Relaxed structures from a DFT study of Ru substituting for Si at the coincidence interface of tetragonal MoSi2(110) with Ti-terminated TiN(111)

They can include metastable forms and reference structures, such as a clean host or a free molecule. Learned potentials proposed many of the starting structures, and made any amorphous part.

A periodic cell (Mo24N27RuSi47Ti36), relaxed in r2SCAN with the first 30 atoms held:
135
Lattice="9.0347 0 0 4.4959 7.8367 0 1.122 0.6498 23.1592" pbc="T T T"
N 4.575 0.824 18.735
N 7.619 0.826 18.731
N 10.599 6.022 18.735
N 1.582 0.815 18.808
N 3.077 3.427 18.798
N 6.093 3.426 18.796
N 9.101 3.43 18.808
N 4.576 6.045 18.796
N 7.597 6.046 18.795
Ti 10.593 7.781 19.708
Ti 4.598 2.538 19.904
Ti 7.581 2.529 19.942
Ti 9.111 5.201 19.949
Ti 12.098 5.189 19.904
Ti 7.618 7.779 19.949
Ti 13.574 7.781 19.942
Ti 10.602 2.553 20.034
Ti 6.102 5.18 20.008
Si 3.794 1.314 22.154
Si 8.425 1.292 22.162
Si 6.063 2.586 22.18
Si 10.635 5.101 22.154
Si 12.868 6.437 22.18
Si 8.304 6.455 22.191
Mo 10.596 7.782 22.228
Mo 3.839 3.869 22.322
Mo 8.341 3.868 22.303
Mo 6.079 7.775 22.303
Si 10.629 2.568 22.502
Si 6.068 5.16 22.481
Mo 3.86 1.257 1.336
Si 6.116 2.569 1.346
Si 8.363 3.876 1.342
Mo 10.619 5.186 1.336
Si 3.845 6.49 1.346
Si 8.372 6.494 1.297
Si 6.097 7.789 1.342
Si 10.605 7.787 1.289
Mo 8.358 1.253 1.381
Si 1.62 2.583 1.412
Si 3.828 3.862 1.406
Mo 6.121 5.19 1.375
Si 2.762 0.619 3.611
Si 7.262 0.618 3.622
Si 4.988 1.909 3.607
Si 9.499 1.913 3.622
Mo 2.737 3.23 3.623
Mo 7.254 3.23 3.619
Si 5.012 4.548 3.63
Si 9.519 4.55 3.611
Si 7.241 5.838 3.624
Si 11.746 5.839 3.607
Mo 4.985 7.147 3.619
Mo 9.501 7.147 3.604
Mo 3.885 1.276 5.871
Mo 8.396 1.274 5.867
Si 6.15 2.597 5.889
Si 10.668 2.59 5.873
Si 3.877 3.889 5.868
Si 8.379 3.886 5.881
Mo 6.137 5.198 5.885
Mo 10.649 5.197 5.871
Si 8.398 6.508 5.867
Si 12.922 6.505 5.889
Si 6.114 7.797 5.881
Si 10.622 7.796 5.861
Si 7.299 0.639 8.095
Si 9.52 1.924 8.096
Mo 2.772 3.249 8.085
Mo 9.51 7.152 8.13
Si 2.774 0.633 8.153
Si 5.016 1.954 8.152
Mo 7.293 3.244 8.15
Si 5.003 4.541 8.197
Si 9.538 4.554 8.153
Si 11.8 5.841 8.152
Si 7.273 5.856 8.164
Mo 5.017 7.173 8.151
Si 10.722 2.621 10.159
Si 10.671 7.825 10.191
Mo 8.387 1.269 10.342
Mo 3.896 1.316 10.36
Mo 6.164 5.213 10.354
Mo 10.689 5.187 10.36
Si 6.166 2.57 10.483
Si 8.456 3.808 10.511
Si 8.463 6.546 10.478
Si 12.907 6.531 10.485
Si 6.085 7.9 10.511
Ru 3.978 3.949 10.74
Ti 10.578 2.54 12.64
Ti 9.03 5.17 12.712
Ti 7.551 7.726 12.712
Ti 10.539 7.75 12.662
Ti 4.558 2.533 12.814
Ti 7.593 2.567 12.785
Ti 12.072 5.158 12.814
Ti 13.612 7.775 12.785
Ti 5.992 5.118 12.904
N 3.046 1.665 13.883
N 6.088 1.667 13.887
N 9.09 1.678 13.89
N 7.568 4.292 13.921
N 10.567 4.279 13.883
N 6.061 6.894 13.921
N 9.057 6.891 13.888
N 12.083 6.916 13.888
N 4.526 4.267 13.981
Ti 1.56 0.806 15.1
Ti 4.583 0.792 15.057
Ti 7.578 0.803 15.057
Ti 3.055 3.415 15.115
Ti 6.069 3.407 15.141
Ti 9.083 3.417 15.099
Ti 4.548 6.033 15.141
Ti 7.575 6.034 15.107
Ti 10.575 6.045 15.058
N 4.558 2.546 16.345
N 10.592 2.548 16.345
N 7.604 2.555 16.345
N 9.086 5.152 16.336
N 12.084 5.151 16.345
N 7.562 7.782 16.336
N 10.579 7.773 16.308
N 13.607 7.789 16.345
N 6.08 5.167 16.376
Ti 6.094 1.702 17.545
Ti 9.067 6.897 17.543
Ti 12.116 6.904 17.544
Ti 3.079 1.682 17.585
Ti 9.098 1.682 17.591
Ti 4.585 4.301 17.62
Ti 7.582 4.298 17.631
Ti 10.599 4.298 17.586
Ti 6.074 6.903 17.631

A periodic cell (Mo24N27RuSi47Ti36), relaxed in r2SCAN with the first 30 atoms held:
135
Lattice="9.0347 0 0 4.4959 7.8367 0 1.122 0.6498 23.1592" pbc="T T T"
N 4.575 0.824 18.735
N 7.619 0.826 18.731
N 10.599 6.022 18.735
N 1.582 0.815 18.808
N 3.077 3.427 18.798
N 6.093 3.426 18.796
N 9.101 3.43 18.808
N 4.576 6.045 18.796
N 7.597 6.046 18.795
Ti 10.593 7.781 19.708
Ti 4.598 2.538 19.904
Ti 7.581 2.529 19.942
Ti 9.111 5.201 19.949
Ti 12.098 5.189 19.904
Ti 7.618 7.779 19.949
Ti 13.574 7.781 19.942
Ti 10.602 2.553 20.034
Ti 6.102 5.18 20.008
Si 3.794 1.314 22.154
Si 8.425 1.292 22.162
Si 6.063 2.586 22.18
Si 10.635 5.101 22.154
Si 12.868 6.437 22.18
Si 8.304 6.455 22.191
Mo 10.596 7.782 22.228
Mo 3.839 3.869 22.322
Mo 8.341 3.868 22.303
Mo 6.079 7.775 22.303
Si 10.629 2.568 22.502
Si 6.068 5.16 22.481
Mo 3.836 1.243 1.335
Si 6.092 2.556 1.343
Si 8.339 3.863 1.344
Mo 10.595 5.173 1.335
Si 3.821 6.477 1.344
Si 8.349 6.481 1.295
Si 6.073 7.776 1.344
Si 10.582 7.774 1.29
Mo 8.335 1.24 1.377
Si 1.597 2.571 1.414
Si 3.805 3.849 1.405
Mo 6.098 5.177 1.377
Si 2.714 0.593 3.609
Si 7.215 0.592 3.615
Si 4.941 1.883 3.608
Si 9.453 1.888 3.625
Mo 2.691 3.204 3.623
Mo 7.207 3.203 3.618
Si 4.965 4.521 3.632
Si 9.473 4.524 3.609
Si 7.194 5.812 3.624
Si 11.699 5.812 3.608
Mo 4.937 7.121 3.618
Mo 9.454 7.121 3.603
Mo 3.813 1.243 5.87
Mo 8.335 1.24 5.866
Si 6.082 2.556 5.883
Si 10.604 2.554 5.871
Si 3.804 3.848 5.877
Si 8.309 3.85 5.886
Mo 6.063 5.157 5.885
Mo 10.583 5.153 5.87
Si 8.326 6.467 5.859
Si 12.851 6.468 5.883
Si 6.047 7.755 5.886
Si 10.557 7.76 5.862
Si 7.214 0.591 8.095
Si 9.432 1.875 8.087
Mo 2.69 3.203 8.13
Mo 9.431 7.107 8.081
Si 2.689 0.561 8.153
Si 4.93 1.885 8.151
Mo 7.182 3.186 8.151
Si 4.929 4.5 8.171
Si 9.433 4.517 8.153
Si 7.2 5.815 8.191
Si 11.695 5.802 8.151
Mo 4.91 7.109 8.151
Si 10.557 2.528 10.167
Si 10.521 7.74 10.168
Mo 8.325 1.234 10.339
Mo 3.816 1.201 10.358
Mo 6.055 5.152 10.363
Mo 10.547 5.177 10.358
Si 6.104 2.498 10.484
Si 3.705 3.792 10.513
Si 8.37 3.794 10.519
Si 12.812 6.516 10.485
Si 6.028 7.836 10.518
Ru 8.218 6.406 10.728
Ti 10.638 2.574 12.642
Ti 4.613 2.594 12.719
Ti 12.153 5.174 12.72
Ti 10.595 7.782 12.665
Ti 7.596 2.567 12.783
Ti 9.112 5.191 12.803
Ti 7.609 7.785 12.802
Ti 13.614 7.777 12.783
Ti 6.148 5.207 12.908
N 3.1 1.719 13.892
N 6.103 1.699 13.884
N 9.128 1.7 13.884
N 4.602 4.311 13.916
N 7.63 4.294 13.936
N 10.641 4.297 13.892
N 6.094 6.946 13.936
N 9.112 6.923 13.924
N 12.118 6.912 13.884
Ti 1.586 0.831 15.107
Ti 4.626 0.836 15.067
Ti 7.607 0.819 15.065
Ti 3.104 3.443 15.085
Ti 6.102 3.427 15.117
Ti 9.118 3.427 15.107
Ti 4.582 6.053 15.117
Ti 7.61 6.053 15.144
Ti 10.634 6.06 15.067
N 4.584 2.57 16.341
N 7.624 2.564 16.34
N 10.621 2.565 16.341
N 9.115 5.161 16.345
N 12.117 5.161 16.341
N 7.585 7.802 16.345
N 10.606 7.789 16.31
N 13.626 7.801 16.34
N 6.097 5.177 16.375
Ti 6.106 1.707 17.541
Ti 12.126 6.911 17.541
Ti 3.09 1.692 17.583
Ti 9.108 1.688 17.594
Ti 4.597 4.308 17.614
Ti 7.592 4.301 17.636
Ti 10.614 4.302 17.583
Ti 6.082 6.91 17.636
Ti 9.078 6.903 17.55

A periodic cell (Mo24N27RuSi47Ti36), relaxed in r2SCAN with the first 30 atoms held:
135
Lattice="9.0347 0 0 4.4959 7.8367 0 1.122 0.6498 23.1592" pbc="T T T"
N 4.575 0.824 18.735
N 7.619 0.826 18.731
N 10.599 6.022 18.735
N 1.582 0.815 18.808
N 3.077 3.427 18.798
N 6.093 3.426 18.796
N 9.101 3.43 18.808
N 4.576 6.045 18.796
N 7.597 6.046 18.795
Ti 10.593 7.781 19.708
Ti 4.598 2.538 19.904
Ti 7.581 2.529 19.942
Ti 9.111 5.201 19.949
Ti 12.098 5.189 19.904
Ti 7.618 7.779 19.949
Ti 13.574 7.781 19.942
Ti 10.602 2.553 20.034
Ti 6.102 5.18 20.008
Si 3.794 1.314 22.154
Si 8.425 1.292 22.162
Si 6.063 2.586 22.18
Si 10.635 5.101 22.154
Si 12.868 6.437 22.18
Si 8.304 6.455 22.191
Mo 10.596 7.782 22.228
Mo 3.839 3.869 22.322
Mo 8.341 3.868 22.303
Mo 6.079 7.775 22.303
Si 10.629 2.568 22.502
Si 6.068 5.16 22.481
Mo 3.844 1.267 1.335
Si 6.1 2.579 1.347
Si 8.348 3.886 1.343
Mo 10.604 5.196 1.334
Si 3.829 6.5 1.346
Si 8.356 6.504 1.297
Si 6.081 7.799 1.345
Si 10.589 7.797 1.29
Mo 8.342 1.263 1.378
Si 1.604 2.594 1.413
Si 3.813 3.873 1.406
Mo 6.106 5.2 1.374
Si 2.73 0.639 3.615
Si 7.229 0.637 3.62
Si 4.956 1.929 3.609
Si 9.468 1.934 3.623
Mo 2.706 3.25 3.622
Mo 7.221 3.249 3.615
Si 4.979 4.567 3.633
Si 9.488 4.569 3.611
Si 7.209 5.858 3.624
Si 11.715 5.859 3.608
Mo 4.952 7.168 3.615
Mo 9.468 7.167 3.602
Mo 3.837 1.308 5.875
Mo 8.355 1.302 5.86
Si 6.101 2.624 5.887
Si 10.628 2.623 5.871
Si 3.83 3.917 5.878
Si 8.332 3.919 5.885
Mo 6.085 5.233 5.876
Mo 10.606 5.226 5.866
Si 8.35 6.537 5.864
Si 12.874 6.534 5.887
Si 6.066 7.823 5.887
Si 10.575 7.828 5.866
Si 7.241 0.691 8.087
Si 9.46 1.96 8.081
Mo 2.712 3.295 8.115
Mo 7.231 3.287 8.098
Si 9.47 4.589 8.146
Mo 9.456 7.181 8.118
Si 2.718 0.669 8.156
Si 4.981 1.99 8.194
Si 4.972 4.583 8.188
Si 7.207 5.89 8.176
Si 11.727 5.891 8.155
Mo 4.946 7.208 8.159
Si 10.577 2.634 10.161
Si 10.598 7.953 10.163
Mo 8.337 1.323 10.333
Mo 3.838 1.32 10.364
Mo 10.596 5.229 10.36
Mo 6.081 5.321 10.375
Si 3.799 3.889 10.493
Si 8.338 3.877 10.502
Si 8.393 6.56 10.466
Si 12.821 6.592 10.479
Si 6.043 7.949 10.516
Ru 6.087 2.704 10.808
Ti 10.613 2.538 12.642
Ti 9.08 5.179 12.741
Ti 12.122 5.178 12.738
Ti 7.554 7.732 12.712
Ti 10.588 7.767 12.66
Ti 4.593 2.533 12.828
Ti 7.584 2.53 12.809
Ti 13.63 7.745 12.756
Ti 6.091 5.077 12.898
N 3.055 1.651 13.896
N 6.095 1.657 13.941
N 9.129 1.659 13.9
N 4.558 4.272 13.937
N 7.619 4.266 13.936
N 10.604 4.278 13.871
N 6.081 6.876 13.916
N 9.084 6.898 13.876
N 12.108 6.897 13.879
Ti 10.603 6.028 15.05
Ti 1.582 0.784 15.094
Ti 4.585 0.772 15.07
Ti 7.601 0.775 15.077
Ti 3.069 3.417 15.1
Ti 6.089 3.401 15.147
Ti 9.11 3.41 15.104
Ti 4.56 6.021 15.117
Ti 7.603 6.029 15.115
N 4.567 2.546 16.347
N 7.619 2.545 16.348
N 10.609 2.542 16.341
N 9.104 5.145 16.336
N 12.1 5.145 16.337
N 7.572 7.776 16.345
N 10.593 7.763 16.308
N 13.62 7.778 16.345
N 6.09 5.161 16.375
Ti 6.1 1.702 17.547
Ti 9.076 6.892 17.54
Ti 12.121 6.898 17.541
Ti 3.083 1.684 17.585
Ti 9.106 1.68 17.594
Ti 4.591 4.299 17.622
Ti 7.59 4.295 17.636
Ti 10.608 4.296 17.579
Ti 6.079 6.9 17.627

A periodic cell (Mo24N27RuSi47Ti36), relaxed in r2SCAN with the first 30 atoms held:
135
Lattice="9.0347 0 0 4.4959 7.8367 0 1.122 0.6498 23.1592" pbc="T T T"
N 4.575 0.824 18.735
N 7.619 0.826 18.731
N 10.599 6.022 18.735
N 1.582 0.815 18.808
N 3.077 3.427 18.798
N 6.093 3.426 18.796
N 9.101 3.43 18.808
N 4.576 6.045 18.796
N 7.597 6.046 18.795
Ti 10.593 7.781 19.708
Ti 4.598 2.538 19.904
Ti 7.581 2.529 19.942
Ti 9.111 5.201 19.949
Ti 12.098 5.189 19.904
Ti 7.618 7.779 19.949
Ti 13.574 7.781 19.942
Ti 10.602 2.553 20.034
Ti 6.102 5.18 20.008
Si 3.794 1.314 22.154
Si 8.425 1.292 22.162
Si 6.063 2.586 22.18
Si 10.635 5.101 22.154
Si 12.868 6.437 22.18
Si 8.304 6.455 22.191
Mo 10.596 7.782 22.228
Mo 3.839 3.869 22.322
Mo 8.341 3.868 22.303
Mo 6.079 7.775 22.303
Si 10.629 2.568 22.502
Si 6.068 5.16 22.481
Mo 3.845 1.227 1.334
Si 6.101 2.539 1.345
Si 8.348 3.846 1.346
Mo 10.604 5.156 1.334
Si 3.83 6.46 1.345
Si 8.358 6.464 1.296
Si 6.083 7.759 1.345
Si 10.591 7.757 1.292
Mo 8.344 1.223 1.376
Si 1.607 2.553 1.414
Si 3.816 3.832 1.406
Mo 6.107 5.161 1.376
Si 2.734 0.56 3.611
Si 7.234 0.558 3.617
Si 4.959 1.85 3.613
Si 9.473 1.855 3.625
Mo 2.711 3.171 3.622
Mo 7.226 3.169 3.615
Si 4.984 4.487 3.632
Si 9.491 4.49 3.61
Si 7.213 5.779 3.627
Si 11.719 5.78 3.61
Mo 4.957 7.089 3.615
Mo 9.472 7.088 3.603
Mo 3.843 1.192 5.875
Mo 8.357 1.193 5.859
Si 6.112 2.51 5.889
Si 10.633 2.504 5.876
Si 3.833 3.799 5.876
Si 8.338 3.801 5.886
Mo 6.096 5.104 5.877
Mo 10.607 5.106 5.866
Si 8.353 6.421 5.869
Si 12.88 6.416 5.885
Si 6.077 7.709 5.886
Si 10.579 7.709 5.861
Si 7.25 0.532 8.086
Si 9.468 1.802 8.08
Mo 2.719 3.15 8.12
Si 11.74 5.742 8.144
Mo 4.946 7.045 8.097
Mo 9.463 7.037 8.116
Si 2.701 0.503 8.195
Si 4.961 1.823 8.158
Mo 7.233 3.121 8.159
Si 4.967 4.439 8.181
Si 9.485 4.441 8.16
Si 7.206 5.743 8.184
Si 10.618 2.336 10.147
Si 10.635 7.691 10.177
Mo 8.362 1.158 10.333
Mo 3.856 1.159 10.369
Mo 6.096 4.996 10.37
Mo 10.613 5.125 10.361
Si 6.135 2.402 10.484
Si 8.431 3.72 10.502
Si 3.736 3.753 10.5
Si 8.338 6.415 10.473
Si 12.914 6.422 10.472
Ru 6.082 7.622 10.813
Ti 10.619 2.609 12.633
Ti 4.635 2.623 12.714
Ti 9.086 5.173 12.739
Ti 10.589 7.822 12.662
Ti 7.576 2.615 12.753
Ti 12.135 5.176 12.751
Ti 7.607 7.82 12.831
Ti 13.613 7.828 12.814
Ti 6.088 5.303 12.886
N 3.086 1.735 13.882
N 6.098 1.725 13.886
N 9.119 1.731 13.888
N 4.596 4.335 13.922
N 7.593 4.339 13.918
N 10.611 4.326 13.874
N 9.116 6.922 13.893
N 12.095 6.929 13.888
N 6.09 6.986 13.997
Ti 10.604 6.063 15.043
Ti 4.618 0.848 15.06
Ti 7.589 0.84 15.062
Ti 1.581 0.851 15.133
Ti 3.089 3.453 15.085
Ti 6.09 3.452 15.103
Ti 9.107 3.454 15.093
Ti 4.566 6.07 15.138
Ti 7.613 6.066 15.144
N 4.58 2.58 16.336
N 7.613 2.581 16.337
N 10.613 2.582 16.343
N 9.107 5.17 16.344
N 12.107 5.17 16.342
N 7.584 7.814 16.349
N 10.598 7.797 16.306
N 13.615 7.816 16.349
N 6.092 5.186 16.373
Ti 6.101 1.716 17.543
Ti 9.075 6.91 17.547
Ti 12.124 6.916 17.543
Ti 3.089 1.698 17.586
Ti 9.103 1.695 17.595
Ti 4.595 4.311 17.615
Ti 7.589 4.306 17.631
Ti 10.61 4.309 17.577
Ti 6.08 6.916 17.635

A periodic cell (Mo24N27RuSi47Ti36), relaxed in r2SCAN with the first 30 atoms held:
135
Lattice="9.0347 0 0 4.4959 7.8367 0 1.122 0.6498 23.1592" pbc="T T T"
N 4.575 0.824 18.735
N 7.619 0.826 18.731
N 10.599 6.022 18.735
N 1.582 0.815 18.808
N 3.077 3.427 18.798
N 6.093 3.426 18.796
N 9.101 3.43 18.808
N 4.576 6.045 18.796
N 7.597 6.046 18.795
Ti 10.593 7.781 19.708
Ti 4.598 2.538 19.904
Ti 7.581 2.529 19.942
Ti 9.111 5.201 19.949
Ti 12.098 5.189 19.904
Ti 7.618 7.779 19.949
Ti 13.574 7.781 19.942
Ti 10.602 2.553 20.034
Ti 6.102 5.18 20.008
Si 3.794 1.314 22.154
Si 8.425 1.292 22.162
Si 6.063 2.586 22.18
Si 10.635 5.101 22.154
Si 12.868 6.437 22.18
Si 8.304 6.455 22.191
Mo 10.596 7.782 22.228
Mo 3.839 3.869 22.322
Mo 8.341 3.868 22.303
Mo 6.079 7.775 22.303
Si 10.629 2.568 22.502
Si 6.068 5.16 22.481
Mo 3.859 1.257 1.335
Si 6.115 2.568 1.346
Si 8.362 3.875 1.344
Mo 10.618 5.185 1.335
Si 3.844 6.489 1.346
Si 8.371 6.493 1.299
Si 6.096 7.788 1.344
Si 10.603 7.786 1.292
Mo 8.356 1.252 1.379
Si 1.619 2.582 1.413
Si 3.829 3.862 1.407
Mo 6.12 5.19 1.374
Si 2.76 0.616 3.61
Si 7.257 0.614 3.62
Si 4.987 1.907 3.609
Si 9.495 1.911 3.624
Mo 2.736 3.229 3.622
Mo 7.252 3.226 3.616
Si 5.011 4.546 3.634
Si 9.516 4.55 3.61
Si 7.24 5.837 3.63
Si 11.744 5.838 3.608
Mo 4.981 7.147 3.616
Mo 9.498 7.145 3.606
Mo 3.883 1.271 5.867
Mo 8.392 1.271 5.868
Si 6.146 2.589 5.894
Si 10.671 2.591 5.865
Si 3.873 3.886 5.87
Si 8.374 3.887 5.87
Mo 6.13 5.194 5.878
Mo 10.644 5.196 5.867
Si 8.396 6.506 5.902
Si 12.914 6.503 5.894
Si 6.114 7.79 5.87
Si 10.619 7.794 5.871
Si 2.769 0.625 8.145
Si 7.268 0.619 8.135
Si 9.514 1.92 8.05
Mo 2.767 3.245 8.093
Mo 7.268 3.262 8.145
Si 9.53 4.551 8.145
Mo 5.021 7.141 8.145
Mo 9.517 7.155 8.146
Si 5.013 1.919 8.151
Si 5.017 4.548 8.186
Si 7.267 5.851 8.21
Si 11.77 5.853 8.151
Si 10.636 2.569 10.13
Mo 3.843 1.307 10.331
Mo 8.442 1.299 10.253
Mo 10.656 5.141 10.329
Si 6.122 2.582 10.37
Mo 6.141 5.198 10.431
Si 12.898 6.484 10.37
Si 3.806 3.847 10.491
Si 8.45 3.819 10.504
Si 8.493 6.562 10.455
Si 6.093 7.888 10.503
Ru 10.8 7.893 10.746
Ti 10.604 2.556 12.616
Ti 7.568 2.545 12.726
Ti 4.584 2.56 12.72
Ti 9.037 5.168 12.715
Ti 12.106 5.169 12.719
Ti 7.551 7.733 12.716
Ti 13.579 7.765 12.725
Ti 10.542 7.754 12.944
Ti 6.061 5.158 12.958
N 3.062 1.681 13.861
N 6.072 1.702 13.918
N 9.094 1.681 13.853
N 4.545 4.279 13.928
N 7.584 4.272 13.922
N 10.588 4.286 13.86
N 6.052 6.919 13.921
N 9.03 6.876 13.923
N 12.103 6.887 13.919
Ti 1.558 0.806 15.072
Ti 4.543 0.818 15.098
Ti 7.599 0.816 15.088
Ti 3.068 3.423 15.075
Ti 6.072 3.39 15.131
Ti 9.082 3.416 15.072
Ti 4.535 6.046 15.131
Ti 7.592 6.044 15.138
Ti 10.576 5.999 15.097
N 4.556 2.561 16.341
N 7.61 2.562 16.339
N 10.597 2.551 16.332
N 9.086 5.138 16.343
N 12.094 5.143 16.341
N 7.55 7.789 16.344
N 10.581 7.775 16.321
N 13.616 7.792 16.339
N 6.072 5.163 16.379
Ti 6.095 1.701 17.545
Ti 9.069 6.897 17.547
Ti 12.115 6.905 17.545
Ti 3.079 1.685 17.576
Ti 9.097 1.682 17.585
Ti 4.585 4.301 17.619
Ti 7.586 4.298 17.629
Ti 10.602 4.297 17.577
Ti 6.076 6.907 17.629

A periodic cell (Mo24N27RuSi47Ti36), relaxed in r2SCAN with the first 30 atoms held:
135
Lattice="9.0347 0 0 4.4959 7.8367 0 1.122 0.6498 23.1592" pbc="T T T"
N 4.575 0.824 18.735
N 7.619 0.826 18.731
N 10.599 6.022 18.735
N 1.582 0.815 18.808
N 3.077 3.427 18.798
N 6.093 3.426 18.796
N 9.101 3.43 18.808
N 4.576 6.045 18.796
N 7.597 6.046 18.795
Ti 10.593 7.781 19.708
Ti 4.598 2.538 19.904
Ti 7.581 2.529 19.942
Ti 9.111 5.201 19.949
Ti 12.098 5.189 19.904
Ti 7.618 7.779 19.949
Ti 13.574 7.781 19.942
Ti 10.602 2.553 20.034
Ti 6.102 5.18 20.008
Si 3.794 1.314 22.154
Si 8.425 1.292 22.162
Si 6.063 2.586 22.18
Si 10.635 5.101 22.154
Si 12.868 6.437 22.18
Si 8.304 6.455 22.191
Mo 10.596 7.782 22.228
Mo 3.839 3.869 22.322
Mo 8.341 3.868 22.303
Mo 6.079 7.775 22.303
Si 10.629 2.568 22.502
Si 6.068 5.16 22.481
Mo 3.84 1.223 1.334
Si 6.096 2.535 1.345
Si 8.343 3.843 1.347
Mo 10.598 5.152 1.335
Si 3.825 6.456 1.346
Si 8.352 6.46 1.296
Si 6.077 7.755 1.345
Si 10.587 7.754 1.292
Mo 8.34 1.22 1.376
Si 1.602 2.55 1.417
Si 3.81 3.828 1.407
Mo 6.101 5.157 1.377
Si 2.721 0.553 3.609
Si 7.226 0.553 3.619
Si 4.948 1.844 3.608
Si 9.463 1.848 3.628
Mo 2.7 3.163 3.627
Mo 7.216 3.161 3.617
Si 4.97 4.478 3.638
Si 9.48 4.481 3.612
Si 7.2 5.77 3.629
Si 11.708 5.77 3.609
Mo 4.944 7.082 3.616
Mo 9.461 7.08 3.604
Mo 3.826 1.185 5.866
Mo 8.348 1.179 5.87
Si 6.094 2.501 5.873
Si 10.614 2.494 5.887
Si 3.814 3.786 5.915
Si 8.327 3.787 5.897
Mo 6.077 5.099 5.879
Mo 10.597 5.092 5.869
Si 8.338 6.407 5.86
Si 12.864 6.403 5.87
Si 6.058 7.701 5.889
Si 10.565 7.698 5.857
Si 2.704 0.516 8.141
Si 7.234 0.511 8.06
Si 4.955 1.811 8.135
Si 9.475 1.819 8.15
Mo 7.196 3.131 8.144
Mo 4.944 7.01 8.142
Mo 9.447 7.022 8.093
Mo 2.692 3.118 8.154
Si 4.943 4.417 8.217
Si 9.477 4.42 8.164
Si 7.198 5.719 8.175
Si 11.712 5.72 8.15
Si 10.616 7.679 10.147
Mo 3.912 1.104 10.303
Mo 8.28 1.117 10.277
Si 6.095 7.665 10.345
Si 8.412 3.73 10.406
Mo 6.081 5.055 10.418
Mo 10.586 5.126 10.36
Si 6.114 2.4 10.481
Si 3.675 3.691 10.492
Si 8.361 6.402 10.461
Si 12.842 6.423 10.48
Ru 10.517 2.252 10.748
Ti 10.606 7.835 12.635
Ti 4.623 2.613 12.706
Ti 7.616 2.601 12.727
Ti 9.079 5.202 12.729
Ti 12.171 5.19 12.732
Ti 7.582 7.815 12.682
Ti 13.636 7.817 12.723
Ti 10.649 2.665 12.923
Ti 6.108 5.221 12.943
N 9.101 6.945 13.843
N 3.121 1.707 13.899
N 6.113 1.729 13.863
N 9.119 1.72 13.909
N 4.602 4.327 13.941
N 7.612 4.326 13.929
N 10.62 4.404 13.934
N 12.121 6.945 13.852
N 6.098 6.974 13.918
Ti 4.613 0.841 15.036
Ti 7.618 0.847 15.039
Ti 10.617 6.093 15.047
Ti 1.594 0.829 15.125
Ti 6.104 3.433 15.115
Ti 3.121 3.485 15.131
Ti 9.091 3.48 15.13
Ti 4.576 6.089 15.115
Ti 7.615 6.09 15.116
N 4.588 2.574 16.338
N 7.619 2.575 16.341
N 9.109 5.187 16.342
N 12.114 5.187 16.343
N 7.59 7.813 16.339
N 10.604 7.812 16.304
N 13.621 7.815 16.34
N 10.62 2.58 16.36
N 6.098 5.192 16.368
Ti 6.104 1.713 17.535
Ti 9.076 6.91 17.537
Ti 12.125 6.92 17.532
Ti 3.092 1.697 17.587
Ti 9.107 1.694 17.593
Ti 4.598 4.315 17.617
Ti 7.591 4.311 17.632
Ti 10.613 4.311 17.589
Ti 6.083 6.915 17.63
